crystal; symmetry; case; theory; remark; result
HfSe (hafnium selenide); #187; (11-20) face, 7.0 Å thick; DFT (PBEsol); doubtful; mean density of states in a window of roughly ±0.2 eV centred on E_F 0.597 states/eV per atom
(11-20) W2GeSi surface; #187; 6.3 Å thick; DFT (PBEsol); -; mean density of states in a window of roughly ±0.2 eV centred on E_F 0.450 states/eV per atom
BaCoNiAs2; I-4m2; (100) surface, 4.0 Å film; DFT (PBEsol); -; "mean density of states in a window of roughly ±0.2 eV centred on E_F 0.793 states/eV per atom; spin polarization near the Fermi level -35.77 %; highest spin moment of any atom 0.612 μB"
WP2 (tungsten phosphide); #36; (010) face, 16.7 Å thick; DFT (PBEsol); -; mean density of states in a window of roughly ±0.2 eV centred on E_F 0.324 states/eV per atom
(001) face-centered cubic Au surface; -; 10.2 Å thick; DFT (PBE); -; mean density of states in a window of roughly ±0.2 eV centred on E_F 0.227 states/eV per atom
(101) bct In surface; -; 8.3 Å thick; DFT (PBEsol); -; mean density of states in a window of roughly ±0.2 eV centred on E_F 0.510 states/eV per atom
α-Ti; -; -; DFT (PBEsol); -; "mean density of states in a window of roughly ±0.2 eV centred on E_F 1.086 states/eV per atom; mean carrier speed at the Fermi energy 2.736 10⁵ m/s"
MnP-type PtSi; -; -; DFT (PBE); -; mean density of states in a window of roughly ±0.2 eV centred on E_F 0.223 states/eV per atom
Ti-Mo-Al compound TiMoAl6; #12; -; rev-vdW-DF2; -; mean density of states in a window of roughly ±0.2 eV centred on E_F 0.243 states/eV per atom
PdNiGe; Pmn21; (100) surface, 7.8 Å film; DFT (PBE); -; mean density of states in a window of roughly ±0.2 eV centred on E_F 0.640 states/eV per atom
rutile VO2; P42/mnm; (100) surface, 9.1 Å film; DFT (PBEsol); -; "mean density of states in a window of roughly ±0.2 eV centred on E_F 0.463 states/eV per atom; spin polarization near the Fermi level 80.69 %; highest spin moment of any atom 1.338 μB"
(001) Co surface; #225; 3.5 Å thick; RPBE; -; "mean density of states in a window of roughly ±0.2 eV centred on E_F 1.064 states/eV per atom; spin polarization near the Fermi level -71.16 %; highest spin moment of any atom 1.762 μB"